Calculated properties

monoclinic MnFe$_2$Ni$_3$ in #10; PET-OMat-S (machine-learned potential); Voigt–Reuss–Hill shear modulus 67.05 GPa; Young's modulus (Voigt–Reuss–Hill average) 169.4 GPa; Hill-averaged Poisson ratio 0.263; longitudinal wave speed c$_L$ in a polycrystal 5.008 km s⁻¹; transverse elastic wave velocity in the polycrystal 2.840 km s⁻¹; Debye temperature from elastic wave velocities 417.6 K
HgIrO3 in Cmcm; MACE-MPA-0 (machine-learned potential); V/N 14 Å³/atom
orthorhombic AgCuS (silver copper sulfide) in #63; PBEsol; formation energy from the elements -0.1 eV/atom
rutile-type calcium bromide, neutral bromine vacancy, in the bromine-rich limit, using a cell of 24 atoms; r2SCAN; formation energy E$_f$ 4.6 eV
SiO$_2$ (silica), (001) thin film, ~9 Å thick; RPBE+D3; ionisation energy 7.8 eV
tetragonal Pb$_2$ZrTiO$_6$ (PZT 50/50) in #107, fluorine-on-oxygen substitution (site 2 of 3), x_F = 8.33%; PBEsol (remark: doubtful); total spin magnetic moment of the cell 0.500 Bohr magnetons; maximum atom-resolved spin moment 0.159 Bohr magnetons
tetragonal Ba$_2$TiSnO$_6$ in #99; PBE; V/N 14 Å³/atom
orthorhombic Ag$_2$PdSn(100) surface in #59, 7.0 Å slab; LDA; DOS within ~0.2 eV of E$_F$ 0.407 states/eV per atom
WS2, neutral W vacancy in a sheet, 36-atom cell, W-rich; r2SCAN+SOC (remark: doubtful: it includes the strain energy of another functional's geometry); formation energy E$_f$ 6.7 eV
orthorhombic ZrTiN in #65; LDA; DOS within ~0.2 eV of E$_F$ 0.555 states/eV per atom
4H-germanium, antimony substitutional (site 1 of 2), 1 of 32 replaced; r2SCAN (remark: doubtful); substitution energy E$_{sub}$ 0.8 eV
trigonal SbBN$_2$ in #164, carbon-on-nitrogen substitution (next to 3 B), 1 of 16 replaced; PW91; total spin magnetic moment of the cell 1 Bohr magnetons; maximum atom-resolved spin moment 0.492 Bohr magnetons